PtSi on Si(110), with segregated Mg by r2SCAN with HSE06 band edges (remark: this method failed its lab check) → electron barrier 0.58 eV, hole barrier 0.54 eV